- AgAuF6 (space group Ia-3, No. 206): an optimally tuned hybrid (PBE-based, with a spin-orbit correction) theoretical band gap indirectness (E_dir − Eg) from the optimally tuned hybrid 0.08 eV
- NaClO4·H2O (space group Pna21, No. 33): an optimally tuned hybrid (PBE-based) theoretical band gap indirectness (E_dir − Eg) from the optimally tuned hybrid 0.03 eV, tuned percentage of short-range HF exchange 47.1 %, mean-square spread of the Wannier orbital chosen for optimal tuning 2.58 Å²
- BaBrO2Tl (space group Cmcm, No. 63): an optimally tuned hybrid (PBE-based, with a spin-orbit correction) theoretical band gap indirectness (E_dir − Eg) from the optimally tuned hybrid 0.41 eV
- orthorhombic As2O5: an optimally tuned hybrid (PBE-based, with a spin-orbit correction) theoretical band gap indirectness (E_dir − Eg) from the optimally tuned hybrid 0.00 eV
- CsF6P (space group R-3m, No. 166): an optimally tuned hybrid (PBE-based, with a spin-orbit correction) theoretical band gap indirectness (E_dir − Eg) from the optimally tuned hybrid 0.00 eV
- Rb2S2Te (space group Imm2, No. 44): an optimally tuned hybrid (PBE-based, with a spin-orbit correction) theoretical band gap indirectness (E_dir − Eg) from the optimally tuned hybrid 0.09 eV
- LiBePO4 (space group I-4): an optimally tuned hybrid (PBE-based) theoretical band gap indirectness (E_dir − Eg) from the optimally tuned hybrid 0.54 eV, tuned percentage of short-range HF exchange 37.5 %, mean-square spread of the Wannier orbital chosen for optimal tuning 1.70 Å²
- Ba2F6Mg (space group P-3m1, No. 164): an optimally tuned hybrid (PBE-based, with a spin-orbit correction) theoretical band gap indirectness (E_dir − Eg) from the optimally tuned hybrid 0.21 eV
- Ba2CdH6 (space group I4/mmm): an optimally tuned hybrid (PBE-based, with a spin-orbit correction) theoretical band gap indirectness (E_dir − Eg) from the optimally tuned hybrid 1.18 eV
- β-Ca3N2: an optimally tuned hybrid (PBE-based) theoretical band gap indirectness (E_dir − Eg) from the optimally tuned hybrid 0.12 eV, tuned percentage of short-range HF exchange 15.2 %, mean-square spread of the Wannier orbital chosen for optimal tuning 2.03 Å²
- TlB2F7 (space group P31): an optimally tuned hybrid (PBE-based, with a spin-orbit correction) theoretical band gap indirectness (E_dir − Eg) from the optimally tuned hybrid 0.10 eV
- α-CdO4S: an optimally tuned hybrid (PBE-based, with a spin-orbit correction) theoretical band gap indirectness (E_dir − Eg) from the optimally tuned hybrid 0.31 eV
- CsHgLaS3 (space group Cmcm, No. 63): an optimally tuned hybrid (PBE-based, with a spin-orbit correction) theoretical band gap indirectness (E_dir − Eg) from the optimally tuned hybrid 0.00 eV
- Al2Li2S3Se (space group Pc, No. 7): an optimally tuned hybrid (PBE-based, with a spin-orbit correction) theoretical band gap indirectness (E_dir − Eg) from the optimally tuned hybrid 0.06 eV
- Br3CsPb (space group Pmmn, No. 59): an optimally tuned hybrid (PBE-based, with a spin-orbit correction) theoretical band gap indirectness (E_dir − Eg) from the optimally tuned hybrid 0.15 eV
- hexagonal Na3P (space group P63/mmc, No. 194): an optimally tuned hybrid (PBE-based) theoretical band gap indirectness (E_dir − Eg) from the optimally tuned hybrid 0.00 eV, tuned percentage of short-range HF exchange 31.7 %, mean-square spread of the Wannier orbital chosen for optimal tuning 2.91 Å²
- MgP2Sn (space group Pna21, No. 33): an optimally tuned hybrid (PBE-based, with a spin-orbit correction) theoretical band gap indirectness (E_dir − Eg) from the optimally tuned hybrid 0.00 eV
- Ag2KS2Tl (space group P4/nmm, No. 129): an optimally tuned hybrid (PBE-based, with a spin-orbit correction) theoretical band gap indirectness (E_dir − Eg) from the optimally tuned hybrid 0.42 eV
- ClLuO (space group P4/nmm, No. 129): an optimally tuned hybrid (PBE-based, with a spin-orbit correction) theoretical band gap indirectness (E_dir − Eg) from the optimally tuned hybrid 0.00 eV
- As2Be2Mg (space group P-3m1, No. 164): an optimally tuned hybrid (PBE-based, with a spin-orbit correction) theoretical band gap indirectness (E_dir − Eg) from the optimally tuned hybrid 2.21 eV
- TlBaPO4 (space group Pnma): an optimally tuned hybrid (PBE-based, with a spin-orbit correction) theoretical band gap indirectness (E_dir − Eg) from the optimally tuned hybrid 0.10 eV
- ClTl (space group P213, No. 198): an optimally tuned hybrid (PBE-based, with a spin-orbit correction) theoretical band gap indirectness (E_dir − Eg) from the optimally tuned hybrid 0.10 eV
- Br4InK3 (space group I4/mmm, No. 139): an optimally tuned hybrid (PBE-based, with a spin-orbit correction) theoretical band gap indirectness (E_dir − Eg) from the optimally tuned hybrid 0.02 eV
- B1 AgCl: an optimally tuned hybrid (PBE-based, with a spin-orbit correction) theoretical band gap indirectness (E_dir − Eg) from the optimally tuned hybrid 2.21 eV
- BKO4Si (space group P63, No. 173): an optimally tuned hybrid (PBE-based) theoretical band gap indirectness (E_dir − Eg) from the optimally tuned hybrid 0.09 eV, tuned percentage of short-range HF exchange 36.5 %, mean-square spread of the Wannier orbital chosen for optimal tuning 1.34 Å²
- BeNO2P (space group Cc, No. 9): an optimally tuned hybrid (PBE-based) theoretical band gap indirectness (E_dir − Eg) from the optimally tuned hybrid 0.19 eV, tuned percentage of short-range HF exchange 33.1 %, mean-square spread of the Wannier orbital chosen for optimal tuning 4.50 Å²
- BrCuSeTe (space group P21/c, No. 14): an optimally tuned hybrid (PBE-based, with a spin-orbit correction) theoretical band gap indirectness (E_dir − Eg) from the optimally tuned hybrid 0.06 eV
- scheelite-type BiNaO8W2 (space group I-4, No. 82): an optimally tuned hybrid (PBE-based, with a spin-orbit correction) theoretical band gap indirectness (E_dir − Eg) from the optimally tuned hybrid 0.38 eV
- LiMoNbO6 (space group P-4, No. 81): an optimally tuned hybrid (PBE-based, with a spin-orbit correction) theoretical band gap indirectness (E_dir − Eg) from the optimally tuned hybrid 0.15 eV
- ordered Mg0.25Zn0.75Se (space group P-4m2, No. 115): an optimally tuned hybrid (PBE-based, with a spin-orbit correction) theoretical band gap indirectness (E_dir − Eg) from the optimally tuned hybrid 0.00 eV
- forsterite (Mg2O4Si): an optimally tuned hybrid (PBE-based) theoretical band gap indirectness (E_dir − Eg) from the optimally tuned hybrid 0.00 eV, tuned percentage of short-range HF exchange 36.8 %, mean-square spread of the Wannier orbital chosen for optimal tuning 0.84 Å²
- Li2Ba2WO6 (space group R-3m): an optimally tuned hybrid (PBE-based, with a spin-orbit correction) theoretical band gap indirectness (E_dir − Eg) from the optimally tuned hybrid 0.09 eV